First-principles data

Compound & Case & Theory & Remark & Result \\
\hline
a-In–Ga–Zn–O with cation ratio In:Ga:Zn = 5:1:3 & O atom (bonded to 1 In, 2 Ga and 1 Zn at 1.90 to 2.27 Å), quenched sample no. 2, free of defects & LAK on r2SCAN geometries & such values missed their lab check; a learned potential made the glass & quadrupole coupling C_Q of ¹⁷O 2.98 MHz \\
Ni3Sn-type ZrNi3 & cell and coordinates from the r²SCAN meta-GGA & HSE06 + Boltzmann transport with a constant mean free path & the same calculation in r2SCAN missed its lab check; so anisotropic that a polycrystal's value can lie far from the mean & apparent carrier density from the size of the mean Hall coefficient at 295 K 4.97 ×10²² cm⁻³; Hall mobility at 295 K per nm of mean free path 0.498 cm²/(V s) \\
an O vacancy in amorphous In-Ga-Zn oxide (In:Ga:Zn = 3:1:2) & - & HSE06 (relaxed in HSE06) + transition-state theory with r2SCAN prefactors & a learned potential made the glass; not checked against measurements & standard deviation over samples of the activation energy of the defect's diffusivity (charge +2, 100 to 400 °C) 0.19 eV \\
gaseous IrF3 & name: iridium trifluoride & binary-encounter-Bethe (BEB) theory on Hartree-Fock orbitals with an ωB97M-V threshold & not checked against measurements; Hartree-Fock's electronic state may differ from DFT's & total electron-impact ionization cross section at 12 eV 0.0284 Å²; total electron-impact ionization cross section at 15 eV 0.217 Å²; total electron-impact ionization cross section at 20 eV 1.04 Å²; total electron-impact ionization cross section at 30 eV 3.30 Å²; total electron-impact ionization cross section at 50 eV 5.69 Å²; total electron-impact ionization cross section at 70 eV 6.68 Å² \\
CHCHCHCHCH(ads) on NbSi2(10-12) with Si termination & - & optB88-vdW//rev-vdW-DF2 & the same calculation in rev-vdW-DF2 missed its lab check & formation energy (against CH4(g) and H2(g)) 4.82 eV \\
sapphire (Al2O3) & point defect S(O), net spin moment: 1 μB for charge +3, 0 μB for charge +2, metastable defect configuration for charge +2 & HSE & it has rearranged away from the named sites; one charge is never the lowest (negative U); one vibration describes it poorly; such values missed their lab check & Huang Rhys factor (charge +3, from the geometry of charge +2) 55; effective phonon energy (charge +3, along the +3/+2 configuration coordinate) 28 meV; Huang Rhys factor (charge +2, from the geometry of charge +3) 76; effective phonon energy (charge +2, along the +3/+2 configuration coordinate) 34 meV; emission width at 0 K (electron capture at charge +3) 0.65 eV \\
(0001)-oriented wurtzite Al0.75Y0.25N between short-circuited silicon-terminated NiSi2(111) electrodes & 8 cation planes thick, ordered alloy with zigzag chains of the rarer cation, fluorite-type NiSi2 strained to fit the film, abrupt single-domain model, planes counted from the interface that the polarization points away from & r2SCAN+rVV10 & not checked against measurements & out-of-plane polar cation-anion offset in cation plane 1 0.52 Å; out-of-plane polar cation-anion offset in cation plane 2 0.57 Å; out-of-plane polar cation-anion offset in cation plane 3 0.56 Å; out-of-plane polar cation-anion offset in cation plane 4 0.56 Å; out-of-plane polar cation-anion offset in cation plane 5 0.55 Å; out-of-plane polar cation-anion offset in cation plane 6 0.57 Å \\
gas-phase electron-impact dissociative ionization MoF(OH) + e⁻ → F⁺ + Mo(OH) + 2e⁻ & - & ωB97M-V//ωB97X-D3(BJ) & not checked against measurements & thermochemical threshold energy at 0 K 22.84 eV \\
unsaturated Ga bond with As_2O back-bonds near the interface of Al2O3 on cation-terminated In0.5Ga0.5As(001) & 0.5 Å into the In0.5Ga0.5As from interface 2, the lower cation-terminated (001) face of In0.5Ga0.5As against Al2O3, total charge 0, reaction: Ga-H + H2O → Ga-OH + H2 & HSE & one path at one site in one model; an end point may not be fully relaxed; more than one step, with one saddle converged; not checked against measurements & energy of the transition state relative to the neutral passivated site alone and H2O in the gas 0.53 eV \\
unsupported w-GaN(10-10) film (P6_3mc, 6 cation layers) & 2×1 slab model with a 33 Å² cross section, 1 H2O added to each of its two faces & r2SCAN+rVV10 & not checked against measurements & spacing between cation layers 1 and 2 (counted from the surface, mean of both faces) 2.759 Å; spacing between cation layers 2 and 3 (counted from the surface, mean of both faces) 2.753 Å; spacing between cation layers 3 and 4 (counted from the surface, mean of both faces) 2.755 Å \\
reaction Al(CH3CH(CH2)CH3)(EtCp)* → Al(CH3CH(CH2)CH3)* + (EtCp)* on Al/Co-terminated CoAl(110) & - & r2SCAN+rVV10//rev-vdW-DF2 & the same calculation in rev-vdW-DF2 missed its lab check; the program warned about an electronic state; the energy of spin polarization is rev-vdW-DF2's; the slab's lower magnetic state isn't used & activation barrier from the adsorbed reactant 0.51 eV \\
phosphorus–bismuth neutral-atom pair in isolation & lowest-lying state found, central collision (b = 0), energy in the centre-of-mass frame & scalar-relativistic MP2 & not checked against measurements; lacks spin-orbit coupling, which matters here & distance of closest approach (at 1 eV) 1.830 Å; distance of closest approach (at 3 eV) 1.760 Å; distance of closest approach (at 10 eV) 1.609 Å; distance of closest approach (at 30 eV) 1.394 Å; distance of closest approach (at 100 eV) 1.104 Å \\
the reaction 3 IrCp(CO)2(g) + 10 SiH2I2(g) → Ir3Si5(s) + 3 CpH(g) + 5 SiI4(g) + 6 CO(g) + 17/2 H2(g) & - & r2SCAN+rVV10//rev-vdW-DF2 & this method missed its lab check, putting depositions too far uphill & electronic reaction energy -2.04 eV; reaction free energy with each gas at 1 bar (200 °C) -7.10 eV; reaction free energy with each gas at 1 bar (300 °C) -8.06 eV; reaction free energy with each gas at 1 bar (400 °C) -9.02 eV \\
gas-phase ion-pair dissociation e⁻ + MnO2 → MnO⁺ + O⁻ + e⁻ & - & B2GP-PLYP-D3(BJ)//ωB97X-D3(BJ) & not checked against measurements; spin-contaminated & thermochemical threshold energy at 0 K 11.26 eV \\
the aqueous reaction H2O + Ge(OH)2(SiH3)2 → Ge(OH)3(SiH3) + SiH4 & undissociated molecules at 1 mol/L in pure water, no explicit solvent & r2SCAN-D4/SMD//B3LYP-D4 & checked against only a few measurements & Gibbs energy of reaction at 25 °C -40.2 kJ/mol \\
CO bound to hydroxylated bixbyite-phase Y2O3(111), areal density of bridging OH 3.1/nm² & undissociated, 0.52 molecules/nm² & r2SCAN+rVV10 & not checked against measurements & adsorption energy (negative if bound) -0.43 eV \\